DFT results

When BiNbTaO7F in Amm2 is calculated with TPSS (remark: doubtful: the gap is so narrow that the bands may be crossed or inverted), the calculated minimum direct band gap is 0.471 eV. When CClF3 in Cmc21 (under an applied pressure of 4.5 GPa) is calculated with HSE06+D3, the calculated minimum direct band gap is 8.803 eV. We ran HSE06 on Be2BO3H in R-3c (+3% equibiaxial strain in (0001), other strain components zero) and found that its calculated minimum direct band gap is 7.571 eV, its directionally averaged hole effective mass (harmonic mean) is 1.504 m_0, its E_strained − E_unstrained is 22.39 meV per atom and its average in-plane stress (tensile positive) is 12.20 GPa. When VNb3O10 in P1 (+1.6% biaxial strain parallel to (001)) is calculated with r2SCAN, the calculated minimum direct band gap is 2.427 eV. When chalcopyrite CdSnP2 in I-42d (+5.4% shear strain between [110] and [001]) is calculated with r2SCAN, the calculated minimum direct band gap is 0.607 eV. Measurements on unstrained CdSnP2 (chalcopyrite, I-42d) find a band gap of 1.17 eV (298 K, direct). When CuH2OCl in Pmma is calculated with r2SCAN, the calculated minimum direct band gap is 1.384 eV. When Zn5CdSnO8 in Immm is calculated with HSE06, the calculated minimum direct band gap is 2.173 eV and the median photon energy of the optical transitions is 9.954 eV. When Sr2In2Se5 in Ima2 is calculated with LDA, the calculated minimum direct band gap is 0.212 eV. When AuRb5O2Se in P4/mmm is calculated with DD-PBE0, the calculated minimum direct band gap is 3.611 eV. When bcc SF6 in Im-3m (at 2 GPa) is calculated with LC-ωPBE, the calculated minimum direct band gap is 15.36 eV. When Ga2Ca2O5 in Ima2 (+2% equibiaxial strain in (001), other strain components zero) is calculated with evGW0@r²SCAN, the calculated minimum direct band gap is 4.054 eV. We ran vdW-DF3-opt1 on Zn2MgCa3N2As2 in Pm and found that its calculated minimum direct band gap is 0.411 eV.